Simulation summary

Compound	Symmetry	Functional	Volume-specific absorption cross-section σ_abs/V of a small sphere in H₂O (400–700 nm) [μm²/μm³]	Volume-specific absorption cross-section σ_abs/V of a small sphere in H₂O (700–1350 nm) [μm²/μm³]
Rb2PaWO6	Fm-3m	DFT-r2SCAN	2.9	11
BiPd3O6	Cmmm	DFT-r2SCAN	14	7.3
HfZr6Ti2	#191	DFT-r2SCAN	11	4.4
La2Ag4Zn3Ga	P-4m2	DFT-r2SCAN	30	3.8